Calculated properties

Sc-Ag-Sn compound ScAgSn [P63mc, hexagonal], Cd_Sn, 1 in 12 by DFT-r2SCAN -> substitution energy 1.18 eV
Cd4GeSe6 [Cc, monoclinic], P_Se (site 1 of 6), 1 in 24 by DFT-r2SCAN -> lattice parameter a 13.03 angstrom, lattice parameter b 7.527 angstrom, lattice parameter c 12.97 angstrom, average distance from the dopant site to its 3 nearest neighbors 2.462 angstrom, volume change per atom 0.233 %
SrCaTi2O6 (strontium calcium titanium oxide) [I-42m, tetragonal], neutral V_Ca, 40-atom cell by DFT-PBEsol -> total spin moment per cell 0.005 μ_B, maximum spin magnetic moment on a single atom 0.000 μ_B
Sc-Hf-Co-Zn compound ScHfCoZn [P4mm, tetragonal], (110) face, 4.5 Å film by r2SCAN+rVV10 -> total magnetic moment per atom 0.01 μ_B/atom
Ti2NiP (titanium nickel phosphide) [P21/m, monoclinic], (100) face, 9.1 Å film by r2SCAN+rVV10 -> calculated bandgap 0.00 eV
Au12Ge (gold germanide) [Im-3, cubic], Cu_Au, 1 in 24 by DFT-r2SCAN -> near-Fermi-level density of states (DOS, window half-width ≈ 0.4 eV) 0.343 states/eV per atom
Ir-Rh-In compound IrRhIn2 [P4/mmm, tetragonal], neutral V_Rh, 32-atom cell, from the pure elements by DFT-r2SCAN -> energy of formation 0.47 eV
Hf-Pd-Cu compound HfPd2Cu, (100) film, about 8 Å thick ({110} on the underlying tetragonal axes), with Au for the outermost Cu by vdW-DF-cx -> near-Fermi-level density of states (DOS, window half-width ≈ 0.2 eV) 0.769 states/eV per atom